At the harmonic transition-state theory on rev-vdW-DF2 level, the SiH<sub>2</sub>Cl–H bond-breaking step SiH<sub>3</sub>Cl* → SiH<sub>2</sub>Cl* + H* on Si-terminated NbSi<sub>2</sub>(10-12) with 3.9 N(CH<sub>3</sub>)<sub>2</sub> nm⁻² preadsorbed (1.53 nm² surface supercell) (remark: this method missed its lab check on clean surfaces' barriers; the layer rearranges into a higher form than its reference, and a lower one may exist; any barrier to entering the layer is left out) shows a log10 of the unblocked reaction probability per gas-surface encounter at 300 °C (no blocking by the layer) of -2.1.
According to HSE06-D3(BJ)//r2SCAN+rVV10 with a ωB97M-V cluster correction, the etch step (*Ge)GeF3 + Br(g) → *Ge• + GeBrF3(g) (Br• breaking the last Ge-Ge back bond; once the site has reacted with 2 F2) on Ge(100)-(2×1), with one F on each dimer atom (1.28 nm² cell) (remark: r2SCAN+rVV10 missed its lab check on barriers; a barrierless path may exist; any barrier to the etchant's arrival is left out; its electronic state is in doubt; semilocal DFT tends to lower or remove radicals' barriers; the saddle covers only a later part of the step) has a forward activation energy, relative to the initial state (IS) of -0.09 eV.